DFT results

non-crystalline Al$_2$O$_3$ with 7.2 surface OH groups per square nanometer, reaction O-H* + MoO2Cl2 → O-MoO2Cl* + HCl at a full inhibitor layer of (dimethylamino)trimethylsilane (bound by SiMe3(NMe2) + H* → SiC3H9* + C2H7N; 2.7 per nm²), less one molecule per cell,, 10 Pa gas pressure, 1.11 nm² cell by transition-state theory on HSE06-D3(BJ)//r2SCAN+rVV10 (remark: not checked against measurements; one patch of a glass that a learned potential made; the slab has a lower form; with estimated vibrations) => Arrhenius activation energy of the surface reaction starting from the adsorbed state at 400 °C 0.73 eV, base-10 logarithm of the unimolecular rate constant from the adsorbed state in s⁻¹ at 400 °C 7.7, log k$_b$ (base 10, backward reaction, s⁻¹) at 400 °C 9.9, log10[k$_{des}$(product) (s⁻¹)] at 400 °C 13.0, lg of the reactive collision probability at the surface at 400 °C 0.0
self-trapped hole center in the peroxide configuration (q = +2) in amorphous In-Ga-Zn oxide (5:1:3 cation ratio), within a few Å of an O atom contributing to the VBM, initially fourfold coordinated by Zn (1.90, 1.94, 1.95 Å) and In (2.64 Å) by HSE06 (relaxed in HSE06) (remark: a learned potential made the glass; not checked against measurements, and a related check on crystals missed; one site in one model) => effective correlation energy U -0.38 eV
Si–N bond scission by aqueous HF/HCl in the SiN_x model cluster Si(NHSiH$_3$)$_3$-NH$_2$, with 3 extra water molecules treated explicitly, 1 mol L⁻¹ preassembled etchant, via an associative pathway by ωB97M-V/C-PCM//B3LYP-D4 (remark: this method missed its lab check) => Gibbs free energy of the reactant complex relative to the separated reactants at 25 °C -41.5 kJ mol⁻¹, free energy of TS1 (Si–F formation with H transfer) relative to the isolated reactants at 25 °C -15.5 kJ mol⁻¹, ΔG(INT1, adduct) at 25 °C relative to separated reactants -54.4 kJ mol⁻¹, Gibbs free energy change from the separated reactants to the second intermediate, an adduct, at 25 °C -86.6 kJ mol⁻¹, Gibbs free energy of TS3 (Si-N bond cleavage) relative to the separated reactants at 25 °C -48.0 kJ mol⁻¹, ΔG$_{PC}$ relative to isolated reactants (T = 25 °C) -114.3 kJ mol⁻¹
indium gallium zinc oxide (P2/m), (N$_\text{O}$ + N$_\text{O}$) complex, Ga and Zn ordered in rows, charge +2, C1 symmetry, atom: one of the defect's two N, with 1 N, 1 Zn and 1 In as neighbours by r2SCAN (remark: the ground state's spin is unsure) => on-site force constant along the stiffest axis (all other atoms fixed) 47.8 eV/Å², intermediate principal value of the onsite force-constant tensor Φ$_{ii}$ (all other atoms clamped) 13.2 eV/Å², smallest eigenvalue of the on-site force-constant matrix with all other atoms held fixed 3.49 eV/Å²
single-silanol-terminated (101) surface of α-cristobalite SiO$_2$ with a hydroxyl density of 4.9 nm⁻², etch step (*O)3Sn(OH) + HF(g) + H2O(g) → (*O)3SnF + H2O(g) + H2O(g) (HF replacing OH, with H2O as the proton's relay; Sn in place of the reacting Si atom), 1.63 nm² surface cell by HSE06-D3(BJ)//r2SCAN+rVV10 with a CCSD(T) cluster correction (remark: not checked against measurements; a lower adsorbed state, with the proton already passed, may exist) => total adsorption energy of the two co-adsorbed reactants (negative for exothermic adsorption) -1.41 eV
reaction Ti(CH3CH(CH3)O)* → Ti(CH3C(CH3)O)* + H* on Si-terminated C49-TiSi2(021) (axes a < c < b) by rev-vdW-DF2 (remark: the barrier may be too low, as DFT didn't follow the whole path) => C-H bond length in the transition state (breaking bond) 2.03 Å, magnitude of the TS imaginary frequency with the slab atoms held fixed 34 cm⁻¹, net atomic Bader charges summed over the adsorbate in the transition state 0.68 e, zero-point energy contribution to the forward activation barrier -0.19 eV
alpha-tin(II) oxide, Hf$_\text{Sn}$ center by HSE06 (remark: this charge state isn't settled) => minimum Hf–O interatomic distance in charge state +2 2.03 Å, distance of the Hf atom from the lattice site, charge +2 0.16 Å, minimum Hf–O interatomic distance in charge state +1 2.04 Å, distance of the Hf atom from the lattice site, charge +1 0.24 Å
ion-pair production in the gas phase (e + SeF$_4$ → SeF$_3$⁺ + F⁻ + e) by ωB97M-V//ωB97X-D3(BJ) (remark: not checked against measurements) => minimum energy thermochemically required for the reaction at 0 K 9.29 eV